Calculated properties

PET-OMat-S (machine-learned potential) gives Na4Pd3AuPb4 (space group C222) a volume of 23.5 Å³ per atom. PBE gives neutral interstitial O (O(i)) in Pd3Li3Al2 (space group #25) (32-atom cell, chemical potentials of the pure elements) a formation energy of -4.44 eV. PBEsol gives InGa2N3 (space group #36) a volume of 12.6 Å³ per atom. Stillinger-Weber (force field) predicts that a sheet of molybdenum disulfide has a mean in-plane Young's modulus of the sheet of 97.71 N/m. PBE gives a (11-20) slab of AlB2-type vanadium diboride (6.0 Å thick layer) a surface energy of 3.17 J/m². PBEsol gives neutral Zn on the Mg site (Zn(Mg)) in MgZn2O3 (space group #186) (48-atom cell, chemical potentials of the pure elements) a formation energy of 2.36 eV. PBEsol gives a (100) slab of AlB2N3 (space group #119) (6.8 Å thick layer) a surface energy of 2.30 J/m². LAK gives a sheet of Sb2SeTe2 (space group #160) (layer count 1) (remark: doubtful) an electron affinity of 3.89 eV. rev-vdW-DF2 gives a sheet of GeBiSbTe4 (space group #160) (layer count 1) an ionization potential of 5.21 eV. PBE+D3(BJ) predicts that a sheet of CaNiPI (space group #160) (layer count 1) has a mean distance to the nearest neighbour of 2.627 Å, a height between the outermost atoms of 4.178 Å and a lattice constant a of 3.857 Å. Stillinger-Weber (force field) gives Cd5S2SeTe2 (space group #160) a lowest optical phonon at the zone centre (negative if imaginary) of 37.37 cm⁻¹. r²SCAN gives Na5MgAg2O4 (space group P1) (middle pair) (remark: doubtful: it includes the strain energy of another functional's geometry) an interaction energy of the pair (negative for attraction) of -0.701 eV. LDA gives a sheet of Fe2PBr (space group P4mm) (3 layers) a net magnetic moment of 1.12 μB per atom. PBE predicts that a (110) slab of Ti2MoAl (space group #225) (8.9 Å thick layer) has a work function of 4.46 eV. MS2 predicts that a (10-10) slab of potassium aluminum molybdate (space group #164) (9.7 Å thick layer) has an electron affinity of 5.93 eV. PBEsol gives HfMoWTiO8 (space group #47) a density of states within about 0.4 eV of the Fermi level of 0.516 states/eV per atom, a spin polarisation near the Fermi level of 28.03 % and a largest spin moment on one atom of 1.232 μB. PBEsol predicts that Mg3ZnHg2O6 (space group C2) has a hole mass (harmonic mean over directions) of 0.344 m_e, a shear modulus (Hill average) of 26.31 GPa, a Young's modulus (Hill average) of 73.23 GPa, a highest zone-centre vibration of the computed cell of 541.8 cm⁻¹ and an energy of mixing from MgZnO2 and MgHgO2 in the P-4m2 structure of 5.390 meV/atom. LDA gives the (001) surface of Ga2Al2GeO8 (space group C2/m) (7.6 Å film) an ionization potential of 7.01 eV. PBEsol gives a (100) slab of lutetium nickel borocarbide (space group #139) (3.4 Å thick layer) a work function of 4.64 eV. SevenNet-l3i5 (machine-learned potential) gives a neutral Li interstitial in Sc4InN5 (space group C2/m) (30-atom cell, from the pure elements) a formation energy of 2.04 eV. optB88-vdW gives WMoSe4 (space group #51) a volume of 21.4 Å³ per atom. PBEsol gives GeSc2SeTe3 (space group #44) a volume of 26.6 Å³ per atom. PET-OMat-S (machine-learned potential) predicts that Pb2Sn2Te3Se (space group #139) has a formation energy of -0.37 eV per atom. PET-OMAD-S (machine-learned potential) predicts that a neutral Si vacancy in Ru4GeSi3 (space group R3) (32-atom cell, from the pure elements) has a formation energy of 3.22 eV.